{"compound": "Ag2Cl3Na", "space_group": "I4/mmm", "method": "DFT-r2SCAN", "lattice parameter a [angstrom]": 3.933, "lattice constant c [angstrom]": 16.68}
{"compound": "MgSSe7Zn7", "space_group": "Cm", "system": "neutral magnesium self-interstitial, cell size N_atoms = 32", "method": "CAM-B3LYP", "remark": "doubtful", "calculated largest spacing between adjacent energy levels near the Fermi level [eV]": 3.522}
{"compound": "Ga2InSb3 (110) surface", "space_group": "Cmc21", "system": "slab thickness = 13.0 Å", "method": "r2SCAN+rVV10", "EA [eV]": 3.8}
{"compound": "Ge2PtZr2", "space_group": "P4/mbm", "method": "DFT-r2SCAN", "lattice parameter a [angstrom]": 6.567, "lattice constant c [angstrom]": 4.125, "ρ [g cm⁻³]": 9.760, "mean nearest-neighbor separation [angstrom]": 2.600, "shortest interatomic distance d_min [angstrom]": 2.475}
{"compound": "CoMn2Sn (110) surface", "space_group": "F-43m", "system": "slab thickness = 8.4 Å", "method": "DFT (LDA)", "remark": "doubtful: the cells may be in different spin or electronic states, so their differences needn't come from the stated change", "density of electronic states g(E) within roughly 0.2 eV on either side of the Fermi level [states/eV per atom]": 1.078, "spin polarisation of the electronic states near the Fermi level [%]": -21.56, "highest spin magnetic moment among all atomic sites [Bohr magnetons]": 3.541}
{"compound": "InGeS3", "space_group": "C2/m", "method": "HISS", "remark": "doubtful", "direction-averaged hole mass mh (harmonic mean) [m_e]": 0.833}
{"compound": "AsCaZn (010) surface", "space_group": "C2/m", "system": "slab thickness = 4.2 Å", "method": "TM", "remark": "doubtful: it includes the strain energy of another functional's geometry", "surface energy per unit area [J m⁻²]": 0.8}
{"compound": "AuBiLa", "space_group": "P63/mmc", "system": "neutral vacant gold site, supercell size: 36 atoms, reference: pure elements", "method": "PET-OMat-S+D3(BJ) (machine-learned potential)", "defect formation enthalpy ΔHf [eV]": 0.8}
{"compound": "Ag2HgSnS3Te", "space_group": "Cm", "method": "HISS", "remark": "doubtful", "direction-averaged hole mass mh (harmonic mean) [m_e]": 0.349}
{"compound": "GeN2OSi", "space_group": "Pc", "system": "fluorine atom occupying an oxygen lattice site (next to 1 Ge and 1 Si), 1 of 8 replaced", "method": "DFT-r2SCAN", "ΔE_sub [eV]": 1.3}
{"compound": "GaIn5P4Sb2", "space_group": "C222", "system": "neutral antimony on the phosphorus site, cell size N_atoms = 24", "method": "DFT-HSE06", "calculated largest spacing between adjacent energy levels near the Fermi level [eV]": 0.699, "calculated gap between the highest occupied and lowest unoccupied levels [eV]": 0.699}
{"compound": "PdRh3Y4", "space_group": "P4/mmm", "system": "platinum atom occupying a rhodium lattice site (site 3 of 3), 1 of 12 replaced", "method": "DFT-PBEsol", "ΔE_sub [eV]": -0.7}
{"compound": "Rb2RuCl4Br2", "space_group": "I4/mmm", "system": "(100) surface, 3.6 Å film", "method": "DFT-r2SCAN", "magnetization M [Bohr magnetons per atom]": 0.2}
{"compound": "C2Ge2Nb3Ti", "space_group": "P3m1", "method": "DFT-PBEsol", "density of electronic states g(E) within roughly 0.2 eV on either side of the Fermi level [states/eV per atom]": 0.473, "GH [GPa]": 90.64, "E_VRH [GPa]": 235.3, "elastic constant C11 [GPa]": 271.8, "elastic constant C12 [GPa]": 140.0, "elastic constant C13 [GPa]": 161.8}
{"compound": "Mg4CuZn", "space_group": "I422", "system": "(100) surface, 9.8 Å film", "method": "DFT-HSE06", "calculated electronic band gap [eV]": 0.0}
{"compound": "AlCu2NiTe4", "space_group": "I-42m", "method": "PET-OMat-S (machine-learned potential)", "bulk modulus B0 [GPa]": 54}